First-principles data

- CuAl$_{2}$ (space group I4/mcm), suspended (110)-oriented film, 1.13 nm in thickness,, 11 atomic layers, both faces Al-terminated and cut 0.77 Å above the next Cu layer: PBEsol on rescaled r²SCAN geometries (remark: this method missed its lab check on elements' work functions) electron work function 4.32 eV
- amorphous indium gallium zinc oxide with an atomic ratio of In:Ga:Zn = 1:1:2, Zn atom (with a share of the trapped electrons; neighbours O at 1.94, 1.99 and 1.99 Å; nearest metal In at 2.53 Å; 4.38 Å from the defect) at interstitial H (charge -1; as a hydroxyl; nearest metals Zn at 2.6 Å, Zn at 2.6 Å, Ga at 2.6 Å, Ga at 2.6 Å and In at 2.9 Å): r2SCAN meta-GGA (remark: such values missed their lab check; a learned potential made the glass; metals trap two of the electrons, and in HSE06 such forms are almost never as stable as charge +1; includes a lasting rearrangement of the glass) C_Q(⁶⁷Zn) 25.2 MHz, EFG asymmetry parameter η 0.53
- elementary step *PF → *F + *P on Ru(0001): optB88-vdW//rev-vdW-DF2 (remark: the same calculation in rev-vdW-DF2 missed its lab check) E$_{a}$ from the adsorbed reactant 0.82 eV
- W(110), with half a layer of O in threefold hollows (2×1), reaction HfCl4 → HfCl3* + Cl*, 1.13 nm² cell, gas at 10 Pa: transition-state theory on rev-vdW-DF2//r²SCAN+rVV10 (remark: this method missed its lab check on sticking probabilities; no saddle was found) log10 of the one-way (forward) rate per site in s⁻¹ at 250 °C, with no reverse reaction 4.1
- amorphous In-Zn oxide (In:Zn = 1:5), Zn atom (bonded to 5 O; to 4 O without the defect; 3.05 Å from the defect) at an O vacancy (charge +2; the missing O was bonded to 3 In; nearest metals In at 2.1 Å, In at 2.3 Å, In at 2.9 Å, Zn at 2.9 Å and Zn at 3.1 Å): LAK on r²SCAN geometries (remark: such values missed their lab check; a learned potential made the glass; includes a lasting rearrangement of the glass) C_Q(⁶⁷Zn) -23.5 MHz
- Sc,Nb-codoped polar orthorhombic HfO$_{2}$ (Pca2₁) with 6.25% Sc and 6.25% Nb on the cation sites, stress-free, one quasi-random Hf28Sc2Nb2O64 cell, single domain, axis 1 the long one and 3 along the polarization as counted from fluorite: GGA-PBEsol (remark: not checked against measurements) C11 379 GPa, C22 392 GPa, C33 383 GPa, C23 128 GPa, C13 113 GPa, C12 147 GPa
- gaseous Se(SH)2, name: bis(sulfanyl)selenium: B2GP-PLYP-D3(BJ)//ωB97X-D3(BJ) (remark: not checked against measurements) IP_vert 9.36 eV, adiabatic ionisation energy 8.52 eV, adiabatic electron affinity 1.19 eV, first VDE of the corresponding monoanion 2.42 eV
- interstitial N atom beneath the TaSi$_{2}$(10$\bar{1}$2) surface with Si termination, 1.0 N atoms/nm², most stable site 2.15 to 4.3 Å deep: BEEF-vdW on rescaled rev-vdW-DF2 geometries (remark: the same calculation in rev-vdW-DF2 missed its lab check on pure metals) ΔE$_{abs}$ for NH$_{3}$(g) → N(abs) + 3/2 H$_{2}$(g) (negative if exothermic) 2.36 eV, energy difference ΔE with respect to N at the surface adsorption site 2.75 eV
- amorphous InGaZnO$_{4}$ with a low mass density of 4.75 g cm⁻³, In atom (bonded to 5 O; 2.55 Å from the defect) at interstitial H (charge -1; as a hydroxyl; nearest metals Ga at 2.3 Å, In at 2.6 Å, Zn at 3.0 Å, Ga at 3.1 Å and In at 3.1 Å): r2SCAN meta-GGA (remark: not checked against measurements; a learned potential made the glass; metals trap two of the electrons, and in HSE06 such forms are almost never as stable as charge +1; without the cell's charged background, about 0.2 eV higher per unit of positive charge; with the core hole its sign may differ) initial-state chemical shift of the In 1s binding energy from its mean in the defect-free film -0.11 eV, ΔE$_{B}$(In 1s, initial state) with respect to the same site in the defect-free cell -0.12 eV
- the aqueous cleavage of the Si-O bond of Si(OH)3-OSi(OH)3 (a cluster model of SiO2) by OH⁻, 1 further explicit water, etchant at 1 mol/L, associative path: PBE0-D3(BJ)/SMD//B3LYP-D4 (remark: this method missed its lab check; with so few waters the separated reactants lie too high, so the etchant seems too reactive) relative Gibbs energy of the pre-reactive complex (25 °C, separated reactants as zero) -57.9 kJ mol⁻¹, activation free energy from the separated reactants to the first transition state (Si–O bond formation) at 25 °C 0.6 kJ mol⁻¹, G$_{rel}$ of the intermediate (adduct, 25 °C, separated reactants as reference) -29.9 kJ mol⁻¹, ΔG(isolated reactants → transition state 2) for cleavage of the Si–O bond at 25 °C -9.3 kJ mol⁻¹, ΔG of the product complex vs. separated reactants (25 °C) -44.6 kJ mol⁻¹
- gaseous AlCl(OtBu), name: (tert-butoxo)chloroaluminium: ωB97M-V without VV10//ωB97X-D3(BJ) (remark: not checked against measurements) static isotropic electronic polarizability α$_{iso}$ 14.8 Å3
- Ge, substitutional Cu dopant, in its lowest form at each charge: DD-r²SCAN relaxation volume in charge state -2 with the Fermi level at the valence band maximum -1.9 Å3, relaxation volume at charge -2, Fermi level at the bottom of the conduction band -17.4 Å3, lowest (most negative or least positive) strain derivative of the formation energy among defect orientations, (001) biaxial tension, charge state -2, Fermi level at the valence band maximum -52 meV/%, maximum dE_f/dε over defect orientations for biaxial tensile strain in the (001) plane, q = -2, E$_{F}$ at the VBM 44 meV/%, dE_f/dε for uniaxial stress ∥ [110] (ε > 0 in tension, q = -2, E$_{F}$ = E$_{VBM}$, min. over orientations) -26 meV/%, max. dE_f/dε over orientations (uniaxial stress ∥ [110], tensile ε > 0, q = -2, E$_{F}$ = E$_{VBM}$) 21 meV/%
- reaction Rh(Me-amd)(CO)2* → Rh(CO)2* + Me-amd* on Si-terminated MnP-type RhSi(011) (axes b < a < c), Me-amd: N,N'-dimethylacetamidinate: harmonic transition-state theory on rev-vdW-DF2 (remark: this method missed its lab check on barriers; no saddle, as the path falls straight to the products) log₁₀ of the forward rate constant k$_{f}$ (s⁻¹) at 200 °C 12.6, log₁₀ of the forward rate constant k$_{f}$ (s⁻¹) at 300 °C 12.6, log₁₀ of the forward rate constant k$_{f}$ (s⁻¹) at 400 °C 12.6, log10 of the reactive sticking coefficient at 300 °C 0.0
- interstitial H near the interface of SiO2 on Si0.75Ge0.25(110) strained to Si, 8.5 Å into the Si0.75Ge0.25 from interface 2, bonded to 2 Si at charge +1, bonded to 1 Si at charge -1: TASK (remark: one site in one model; the same calculation in HSE06 missed its lab check) defect transition level (+1/-1) above E$_{V}$ of Si$_{0.75}$Ge$_{0.25}$ 0.33 eV
- ordered Ga$_{0.125}$Al$_{0.875}$N (space group Cm), C substitutional on N, an ordered alloy, on the 2a site with 3 Al + 1 Ga neighbours at a mean 1.91 Å: r²SCAN with HSE06 band edges (remark: a charge may not be stable; may be too deep; the host's gap may be too narrow; this method missed its lab check) transition level ε(2+/+) measured from the VBM 0.07 eV, transition level ε(2+/+) measured down from the CBM 5.16 eV
- gaseous Cu(dmap), name: (1-dimethylamino-2-propoxo)copper: binary-encounter-Bethe (BEB) theory on Hartree-Fock orbitals with an ωB97M-V threshold (remark: not checked against measurements; its ionization threshold is unsure; Hartree-Fock's electronic state may differ from DFT's) rate coefficient for ionization by electron impact (Maxwell–Boltzmann distribution, k_BT_e = 2 eV) 5.7e-16 m³/s, rate coefficient for ionization by electron impact (Maxwell–Boltzmann distribution, k_BT_e = 3 eV) 3.6e-15 m³/s, rate coefficient for ionization by electron impact (Maxwell–Boltzmann distribution, k_BT_e = 5 eV) 2.2e-14 m³/s, rate coefficient for ionization by electron impact (Maxwell–Boltzmann distribution, k_BT_e = 10 eV) 1.1e-13 m³/s